First-principles data

When t-HfO2:Mg (P42/nmc) with 3.12% Mg on the cation sublattice and 1.56% charge-compensating V_O on the O sublattice (in-plane lattice fixed to the polar phase's (001) plane at -1% biaxial strain, most stable orientation of this phase, one Hf31MgO63 special quasirandom structure) is calculated with r2SCAN+rVV10 (remark: the tetragonal cell is distorted, and is tetragonal only on average), the ECN of Mg is 4.9, the d_mean(Mg), bond length is 2.072 Å, the ECN of Hf is 6.6, the d_mean(Hf), bond length is 2.125 Å, the ECN of O is 3.4 and the d_mean(O), bond length is 2.127 Å.
We ran r2SCAN+rVV10 on Mg-substituted m-phase ZrO2 (P21/c) with a Mg cation fraction of 3.12% and a compensating O-vacancy fraction of 1.56% (in-plane lattice fixed to the polar phase's (001) plane at -3% biaxial strain, most stable orientation of this phase, one Zr31MgO63 special quasirandom structure) and found that its ECN of Mg is 5.7, its d_mean(Mg), bond length is 2.082 Å, its ECN of Zr is 6.5, its d_mean(Zr), bond length is 2.111 Å, its ECN of O is 3.4 and its d_mean(O), bond length is 2.110 Å.
When polar orthorhombic (Pca21) Hf0.5Zr0.5O2 with Mg on 3.12% of the cation sites and compensating vacancies on 1.56% of the O sites ((001) film at 0% biaxial strain, one quasi-random Zr16Hf15MgO63 cell) is calculated with r2SCAN+rVV10, the ECN of Mg is 5.5, the d_mean(Mg), bond length is 2.106 Å, the ECN of Hf is 6.7, the d_mean(Hf), bond length is 2.128 Å, the ECN of Zr is 6.7 and the d_mean(Zr), bond length is 2.143 Å.